Calculated properties

| formula | symmetry | functional | orientationally averaged effective hole mass (harmonic average) [m_0] |
|---|---|---|---|
| CdGa4Sb4Se | R3m, rhombohedral | r2SCAN meta-GGA | 0.069 |